[HSE06] wurtzite aluminium nitride [No. 186], complex formed by Al-site Si and Al-site Ti (Si_Al–Ti_Al), charge 0, spin 1, about C1 symmetry, nucleus: Al with 4 N at 1.83 to 1.97 Å, 3.14 Å from the atom with the most spin (remark: the isotropic part lacks core polarization): ²⁷Al isotropic hyperfine coupling constant = 7.42 MHz, ²⁷Al anisotropic hyperfine constant b (A∥ = a + 2b) = 0.66 MHz
[DD-PBE0 on HSE06 geometries] α-aluminum(III) oxide [No. 167], complex formed by O-site C and O-site C (C_O–C_O), charge 0, spin 1, about C1 symmetry, nucleus: Al with 3 O at 1.77 to 1.83 Å and 2 C at 1.94 to 1.98 Å, 1.94 Å from the atom with the most spin (remark: the isotropic part lacks core polarization): ²⁷Al isotropic hyperfine coupling constant = -2.16 MHz, ²⁷Al anisotropic hyperfine constant b (A∥ = a + 2b) = 7.04 MHz